DFT results

* Sr2OTe in P4/nmm: r2SCAN meta-GGA lattice constant a 4.790 Å, lattice parameter c 9.544 Å, D_calc 4.835 g/cm^3, mean distance to the closest neighbouring atom 2.662 Å
* orthorhombic B5N3As2 in No. 38: HSE06 hybrid DFT formation energy per atom -0.3 eV/atom